BiSbSnTe₄ (space group P2₁/m) by rev-vdW-DF2 (remark: doubtful: the gap is so narrow that the bands may be inverted) => reciprocal of the direction-averaged inverse hole effective mass 0.069 m0
CSi₅ (space group I4̄m2) by PBEsol => cell length a 3.569 Å, c 15.41 Å, ρ 2.579 g/cm3, mean nearest-neighbor separation 2.160 Å, d_min (non-H atoms only) 2.035 Å
AlGa₃N₄ (space group Cm), Fe replacing Ga (site 1 of 3), 1 in every 12 substituted by PBEsol => total magnetization of the cell 5 μB, maximum spin magnetic moment on a single atom 3.399 μB
PdSi₂Ti(1 0 0) slab (space group Pmn2₁), 7.8 Å thick by PBEsol => near-Fermi-level density of states (DOS, window half-width ≈ 0.2 eV) 0.468 states/eV per atom
α-TiO (space group C2/m), (100) surface, 9.7 Å film by r2SCAN (remark: doubtful: it includes the strain energy of another functional's geometry) => surface formation energy 2.45 J m-2
C₂GeSi₃ (space group Pmm2), neutral C monovacancy (site 1 of 3), 24-atom cell, chemical potentials of the pure elements by WC (remark: doubtful: it includes the strain energy of another functional's geometry) => defect formation enthalpy ΔHf 2.02 eV
GeSiSn₂(112̄0) slab (space group P3m1), slab thickness 8.6 Å, H-passivated by PBE => E_vac − E_VBM 4.59 eV
LiMn₃O₈Zn₂ (space group R3m) by PBE => near-Fermi-level density of states (DOS, window half-width ≈ 0.4 eV) 0.244 states/eV per atom, spin polarization near EF -77.00 %, maximum spin magnetic moment on a single atom 2.449 μB
AuCuNi₄Sn₂ (space group R3̄m), neutral Ni monovacancy (next to 1 Au, 3 Cu, 6 Ni and 4 Sn), 32-atom cell, chemical potentials of the pure elements by PET-OMat-S (machine-learned potential) => defect formation enthalpy ΔHf 0.06 eV
Pd, neutral H interstitial, calculated in a cell of 27 atoms by PBE (remark: doubtful) => near-Fermi-level density of states (DOS, window half-width ≈ 0.4 eV) 1.538 states/eV per atom
C₄GeSi₄Sn₇ (space group Cm) by LAK (remark: doubtful: it includes the strain energy of another functional's geometry) => E_form 0.39 eV/atom
SnGeSi2O8 (space group C2) by MACE-MPA-0 (machine-learned potential) => bulk elastic modulus 18 GPa